DFT (r2SCAN) run on AgBiPCl, two-dimensional (2D) nanosheet, in-plane strain: +1%, biaxial finished: calculated E_gap = 0.77 eV
optB88-vdW run on zirconium molybdenum phosphide (ZrMoP₂) [Imm2] finished: N(E) within ~0.2 eV of E_F = 0.312 states/eV per atom, mean magnitude of the group velocity on the Fermi surface = 2.486 10⁵ m/s